First-principles data

Ba2Zn2As3 [C2/m, #12] / r²SCAN / heat of formation -0.96 eV atom⁻¹
germanium oxide [P-31m, #162] / r2SCAN+U / bulk elastic modulus 256 GPa [experiment: GeO2 (rutile, P42/mnm): bulk modulus 258.85 GPa (293 K, adiabatic, Hill average of single-crystal constants, ultrasonic pulse)]
K2SnAs2S6 [P-3, #147] / HSE06 with spin-orbit coupling where it matters / electron effective mass 0.47 m_e
Sc3Cu4Si4 [Immm, #71] / r2SCAN+rVV10 / net magnetization 0.00 μB/atom